Computed values

Task: estimate the r2SCAN+U result for Mg1 Mn3 Mo4 O16 (#8).
Answer: magnetization M 0.0 μB per atom

Q: What does r2SCAN+rVV10 give for Ac2SbN (P4/nmm)?
A: The magnetization M is 0.0 μB per atom.

Task: estimate the r²SCAN result for La16TbIr15O48 (P-1) (remark: 4f moments left out).
Answer: magnetization M 0.0 μB per atom

Q: What does r²SCAN give for Lu3Hf13AsTe31 (P3m1)?
A: The magnetization M is 0.0 μB per atom.